Simulation summary

4H-Ag (space group P63/mmc), W substituting for Ag (site 1 of 2), 1 in 36
functional: TASK
remark: doubtful
density of states within about 0.4 eV of the Fermi energy: 0.310 states/eV per atom

Sn3Ge2SiN8 (space group R3m), neutral N vacancy (V_N) (site 4 of 4), 56-atom simulation cell, with respect to the elemental phases
functional: GGA-PBEsol
energy of formation: 1.48 eV

YLuCu4O8 (space group I-4)
functional: GGA-PBEsol
formation energy: -1.76 eV/atom

BaCa2Mg (space group P4/mmm)
functional: PET-OMAD-S (machine-learned potential)
C44: 13.73 GPa
polycrystalline Poisson's ratio ν (Hill average): 0.240
polycrystalline longitudinal sound velocity: 3.372 km/s
transverse elastic wave velocity in the polycrystal: 1.973 km/s
Θ_D (elastic): 191.0 K

AlInV2O8 (space group C2/m)
functional: GGA-PBEsol
ε_s: 9.4

La3PdGe3 (space group Imm2), (100) surface, 10.6 Å film
functional: HSE06
density of states within about 0.2 eV of the Fermi energy: 0.497 states/eV per atom

ordered Rb0.8K0.2H (space group R-3m), (11-20) facet, 8.3-Å-thick slab
functional: LDA
conduction band minimum below the vacuum level: 1.14 eV

NiO2F (space group C222_1)
functional: MS-PBEl
remark: doubtful: it includes the strain energy of another functional's geometry
formation energy: -0.59 eV/atom